Y (#194), cleavage fracture on (10$\bar{1}$0) planes, split where the atomic layer spacing is 2.13 Å by r2SCAN (remark: a lower, probably false magnetic state was set aside) => broken-bond density 28.6 per nm², P-wave modulus perpendicular to the plane 78 GPa